Calculations on B1 CdO (uniaxial [111] strain of +0.8%) with PBE+D3(BJ) yield a density of states within about 0.2 eV of the Fermi level of 0.040 states/eV per atom.

With r²SCAN, we obtain for intermetallic W3Ag in Pm-3m a density of states within about 0.2 eV of the Fermi level of 0.504 states/eV per atom, a mean Fermi velocity of 6.781 10⁵ m/s, a Drude plasma energy (mean over directions) of 6.412 eV and a resistivity times mean free path, ρλ (mean over directions) of 8.713 10⁻¹⁶ Ω m².

With BLYP, we obtain for Au in Fm-3m (+3% biaxial strain in the (110) plane, other dimensions held) a density of states within about 0.2 eV of the Fermi level of 0.301 states/eV per atom, a mean Fermi velocity of 13.56 10⁵ m/s, a Drude plasma energy (mean over directions) of 8.379 eV, a resistivity times mean free path, ρλ (mean over directions) of 9.520 10⁻¹⁶ Ω m² and a mean in-plane stress, positive in tension of 5.687 GPa. Experiment gives unstrained Au (Fm-3m) a plasma energy of 9.06 eV (Drude fit to measured dielectric function).

With GGA-PBEsol, we obtain for ZrNbSi2 (zirconium niobium silicide) in R-3m a density of states within about 0.2 eV of the Fermi level of 0.549 states/eV per atom, a mean Fermi velocity of 3.838 10⁵ m/s, a shear modulus (Hill average) of 57.47 GPa, a Young's modulus (Hill average) of 151.6 GPa, an elastic constant C11 of 217.5 GPa and an elastic constant C12 of 78.92 GPa.

With GGA-PBE, we obtain for γ-HZr a density of states within about 0.2 eV of the Fermi level of 0.541 states/eV per atom, a mean Fermi velocity of 3.117 10⁵ m/s, a Drude plasma energy (mean over directions) of 3.991 eV, a Drude plasma energy (in the basal plane) of 3.287 eV, a Drude plasma energy (along c) of 5.117 eV and a resistivity times mean free path, ρλ (mean over directions) of 12.86 10⁻¹⁶ Ω m².

With r²SCAN, we obtain for intermetallic Ni2Ga3 in P-3m1 (under biaxial strain of -1% in the (0001) plane) a density of states within about 0.2 eV of the Fermi level of 0.252 states/eV per atom, a Drude plasma energy (mean over directions) of 5.552 eV, a Drude plasma energy (in the basal plane) of 5.980 eV, a Drude plasma energy (along c) of 4.579 eV, a resistivity times mean free path, ρλ (mean over directions) of 13.35 10⁻¹⁶ Ω m² and a resistivity times mean free path, ρλ (in the basal plane) of 11.65 10⁻¹⁶ Ω m².

Calculations on CaPd2Si2 (calcium palladium silicide) in I4/mmm with GGA-PBEsol yield a density of states within about 0.2 eV of the Fermi level of 0.528 states/eV per atom, a Drude plasma energy (mean over directions) of 5.276 eV, a Drude plasma energy (in the basal plane) of 5.199 eV, a Drude plasma energy (along c) of 5.426 eV, a resistivity times mean free path, ρλ (mean over directions) of 10.82 10⁻¹⁶ Ω m² and a resistivity times mean free path, ρλ (in the basal plane) of 10.42 10⁻¹⁶ Ω m².

Calculations on CdSnSe2 (cadmium tin selenide) in P-4m2 (at the lattice parameters of CdZnSe2) with revPBE (remark: doubtful) yield a density of states within about 0.2 eV of the Fermi level of 0.148 states/eV per atom.

With GGA-PBE, we obtain for AgInSn in R3m a density of states within about 0.2 eV of the Fermi level of 0.440 states/eV per atom and a mean Fermi velocity of 10.30 10⁵ m/s.

Calculations on MgCu2-type Al2Ca with WC yield a density of states within about 0.2 eV of the Fermi level of 0.469 states/eV per atom.

With GGA-PBEsol, we obtain for hcp Y in P63/mmc (-1.5% biaxial strain in the (11-20) plane) a density of states within about 0.2 eV of the Fermi level of 1.893 states/eV per atom, a mean Fermi velocity of 2.680 10⁵ m/s, a Drude plasma energy (mean over directions) of 4.246 eV, a resistivity times mean free path, ρλ (mean over directions) of 9.757 10⁻¹⁶ Ω m², an energy relative to the unstrained cell of 3.966 meV/atom and a mean in-plane stress, positive in tension of -1.348 GPa.

With rSCAN, we obtain for AsBNb2 in P6_3/mmc (at the lattice parameters of Nb2CAs) a density of states within about 0.2 eV of the Fermi level of 0.266 states/eV per atom.

Calculations on WC-type TeZr (uniaxial [0001] strain of -1.2%) with r²SCAN (remark: doubtful) yield a density of states within about 0.2 eV of the Fermi level of 0.149 states/eV per atom.

With r2SCAN+rVV10, we obtain for As2BIn2Sb in I-4m2 a density of states within about 0.2 eV of the Fermi level of 0.178 states/eV per atom.

Calculations on WGe (tungsten germanide) in P-6m2 with AM05 yield a density of states within about 0.2 eV of the Fermi level of 0.314 states/eV per atom and a mean Fermi velocity of 4.808 10⁵ m/s.

Calculations on PbS (lead sulfide) in P4_2/mmc with GGA-PBEsol yield a density of states within about 0.2 eV of the Fermi level of 0.635 states/eV per atom and a mean Fermi velocity of 3.700 10⁵ m/s.